Simulation summary

With DFT (PBEsol), we obtain for the (100) surface of Ir3Zn [I4/mmm] (3.8 Å film) an E_surf of 2.5 J/m2.
With BEEF-vdW, we obtain for PbReF6 [R-3, rhombohedral] a largest local spin magnetic moment μ_spin of 2.445 Bohr magnetons.
Calculations on a Zn_Al center in HfRhAl [Pnma, orthorhombic] (sublattice concentration 1/8) with r2SCAN meta-GGA yield an electronic DOS in a window of about ±0.4 eV centered on the Fermi energy of 0.445 states/eV per atom.
With HSE06 hybrid DFT, we obtain for Zn substituting for Ge (9-fold site) in Sr2Au2Ge3 [P21/m] (1 in 12) a ΔE_sub of 0.0 eV.
Calculations on Hf2PdCu [P4/mmm, tetragonal] with SCAN+rVV10 yield an electronic DOS in a window of about ±0.2 eV centered on the Fermi energy of 0.823 states/eV per atom and an average Fermi velocity of 3.497 10⁵ m/s.
In the lab, Ga2O3 (R-3c) shows a band gap of 5.1 eV (α, corundum). Calculations on corundum-type gallium sesquioxide with r2SCAN meta-GGA yield a calculated electronic band gap of 3.5 eV.
With PET-OMat-S (machine-learned potential), we obtain for Pt3NiAl5 [P3m1, trigonal] a bulk modulus K of 129 GPa.
Calculations on a neutral Cu_Al center (8-fold site) in Co3CuAl4 [P4/mmm, tetragonal] (pure-element reservoirs, 32-atom supercell) with WC (remark: doubtful: it includes the strain energy of another functional's geometry) yield a ΔEf of 1.6 eV.
With HSE06 hybrid DFT, we obtain for BaSr3Bi2S [I4mm] a formation energy of -1.4 eV/atom.
Calculations on a sheet of VOCl [Pmmn] (2 layers) with rev-vdW-DF2 yield a net magnetic moment μ of 0.7 μB/atom.
With r2SCAN meta-GGA, we obtain for the LaNiGe3(100) surface [I4mm, tetragonal] (4.4 Å slab) an E_surf of 0.9 J/m2.
With HSE06 hybrid DFT, we obtain for the TaIrCo(10-10) surface [P6_3/mmc, hexagonal] (14.6 Å slab) a calculated electronic band gap of 0.0 eV.